Calculated properties

1. Ca2GaGe [Amm2]: r2SCAN spin polarisation of the current, negative for the minority spin 0.00 %, lowest plasma frequency of any direction 1.27 eV, highest plasma frequency of any direction 3.99 eV, resistivity times mean free path 38.1 10⁻¹⁶ Ω m², resistivity times mean free path, along the best axis 16.8 10⁻¹⁶ Ω m², resistivity times mean free path, along the worst axis 124.9 10⁻¹⁶ Ω m²
2. Ni2ZnAl [Fm-3m]: r2SCAN spin polarisation of the current, negative for the minority spin 0.00 %, lowest plasma frequency of any direction 7.16 eV, highest plasma frequency of any direction 7.16 eV, resistivity times mean free path 6.7 10⁻¹⁶ Ω m², resistivity times mean free path, along the best axis 6.7 10⁻¹⁶ Ω m², resistivity times mean free path, along the worst axis 6.7 10⁻¹⁶ Ω m²
3. TiReSi [P-62m, No. 189]: r2SCAN spin polarisation of the current, negative for the minority spin 0.00 %, lowest plasma frequency of any direction 1.74 eV, highest plasma frequency of any direction 3.15 eV, resistivity times mean free path 35.7 10⁻¹⁶ Ω m², resistivity times mean free path, along the best axis 19.6 10⁻¹⁶ Ω m², resistivity times mean free path, along the worst axis 60.7 10⁻¹⁶ Ω m²
4. K$_2$SnBi [Pbcm, No. 57]: r2SCAN spin polarisation of the current, negative for the minority spin 0.00 %, lowest plasma frequency of any direction 0.56 eV, highest plasma frequency of any direction 3.61 eV, resistivity times mean free path 81.5 10⁻¹⁶ Ω m², resistivity times mean free path, along the best axis 32.8 10⁻¹⁶ Ω m², resistivity times mean free path, along the worst axis 397.7 10⁻¹⁶ Ω m²
5. NaIr$_4$Sb$_{12}$ [Im-3, No. 204]: r2SCAN spin polarisation of the current, negative for the minority spin 0.00 %, lowest plasma frequency of any direction 1.80 eV, highest plasma frequency of any direction 1.80 eV, resistivity times mean free path 52.4 10⁻¹⁶ Ω m², resistivity times mean free path, along the best axis 52.4 10⁻¹⁶ Ω m², resistivity times mean free path, along the worst axis 52.4 10⁻¹⁶ Ω m²
6. LaTe3 [Cmcm]: r2SCAN spin polarisation of the current, negative for the minority spin 0.00 %, lowest plasma frequency of any direction 0.43 eV, highest plasma frequency of any direction 6.99 eV, resistivity times mean free path 22.1 10⁻¹⁶ Ω m², resistivity times mean free path, along the best axis 14.7 10⁻¹⁶ Ω m², root-mean-square Fermi velocity 14.44 10⁵ m/s
7. ZrNiB$_4$ [Cmmm, No. 65]: r2SCAN spin polarisation of the current, negative for the minority spin 0.00 %, lowest plasma frequency of any direction 2.83 eV, highest plasma frequency of any direction 4.17 eV, resistivity times mean free path 16.7 10⁻¹⁶ Ω m², resistivity times mean free path, along the best axis 12.2 10⁻¹⁶ Ω m², resistivity times mean free path, along the worst axis 22.2 10⁻¹⁶ Ω m²
8. Ta5Al3C [P63/mcm]: r2SCAN spin polarisation of the current, negative for the minority spin 0.00 %, lowest plasma frequency of any direction 2.39 eV, highest plasma frequency of any direction 3.68 eV, resistivity times mean free path 26.2 10⁻¹⁶ Ω m², resistivity times mean free path, along the best axis 16.9 10⁻¹⁶ Ω m², resistivity times mean free path, along the worst axis 36.0 10⁻¹⁶ Ω m²
9. AgBi3 [Imm2]: r2SCAN spin polarisation of the current, negative for the minority spin 0.00 %, lowest plasma frequency of any direction 4.85 eV, highest plasma frequency of any direction 7.07 eV, resistivity times mean free path 14.2 10⁻¹⁶ Ω m², resistivity times mean free path, along the best axis 10.2 10⁻¹⁶ Ω m², resistivity times mean free path, along the worst axis 19.3 10⁻¹⁶ Ω m²
10. Zr$_2$Co$_2$Zn [P4/mbm, No. 127]: r2SCAN+rVV10 spin polarisation of the current, negative for the minority spin 0.00 %, root-mean-square Fermi velocity 2.75 10⁵ m/s, lowest plasma frequency of any direction 2.35 eV, resistivity times mean free path 21.0 10⁻¹⁶ Ω m², resistivity times mean free path, along the best axis 16.1 10⁻¹⁶ Ω m², resistivity times mean free path, along the worst axis 24.8 10⁻¹⁶ Ω m²
11. CaPd$_4$Si$_3$ [P4/mmm, No. 123]: r2SCAN spin polarisation of the current, negative for the minority spin 0.00 %, lowest plasma frequency of any direction 3.79 eV, highest plasma frequency of any direction 5.42 eV, resistivity times mean free path 11.7 10⁻¹⁶ Ω m², resistivity times mean free path, along the best axis 9.6 10⁻¹⁶ Ω m², resistivity times mean free path, along the worst axis 20.4 10⁻¹⁶ Ω m²
12. rhombohedral AgSbTe$_2$: r2SCAN spin polarisation of the current, negative for the minority spin 0.00 %, lowest plasma frequency of any direction 2.38 eV, highest plasma frequency of any direction 2.39 eV, resistivity times mean free path 47.5 10⁻¹⁶ Ω m², resistivity times mean free path, along the best axis 47.1 10⁻¹⁶ Ω m², resistivity times mean free path, along the worst axis 48.1 10⁻¹⁶ Ω m²
13. Pt$_5$ZnGe [P4/mmm, No. 123]: r2SCAN spin polarisation of the current, negative for the minority spin 0.00 %, lowest plasma frequency of any direction 4.79 eV, highest plasma frequency of any direction 5.50 eV, resistivity times mean free path 10.5 10⁻¹⁶ Ω m², resistivity times mean free path, along the best axis 9.9 10⁻¹⁶ Ω m², resistivity times mean free path, along the worst axis 11.9 10⁻¹⁶ Ω m²
14. ZrGe [Pm-3m, No. 221]: r2SCAN spin polarisation of the current, negative for the minority spin 0.00 %, lowest plasma frequency of any direction 5.49 eV, highest plasma frequency of any direction 5.49 eV, resistivity times mean free path 7.3 10⁻¹⁶ Ω m², resistivity times mean free path, along the best axis 7.3 10⁻¹⁶ Ω m², resistivity times mean free path, along the worst axis 7.3 10⁻¹⁶ Ω m²
15. Ti$_3$Ni$_4$Al$_2$ [P-3m1, No. 164]: r2SCAN spin polarisation of the current, negative for the minority spin 0.00 %, lowest plasma frequency of any direction 2.28 eV, highest plasma frequency of any direction 2.31 eV, resistivity times mean free path 17.4 10⁻¹⁶ Ω m², resistivity times mean free path, along the best axis 16.7 10⁻¹⁶ Ω m², resistivity times mean free path, along the worst axis 18.8 10⁻¹⁶ Ω m²
16. Ru$_3$Si [P4/mmm, No. 123]: r2SCAN spin polarisation of the current, negative for the minority spin 0.00 %, lowest plasma frequency of any direction 4.93 eV, highest plasma frequency of any direction 6.28 eV, resistivity times mean free path 8.3 10⁻¹⁶ Ω m², resistivity times mean free path, along the best axis 7.4 10⁻¹⁶ Ω m², resistivity times mean free path, along the worst axis 11.4 10⁻¹⁶ Ω m²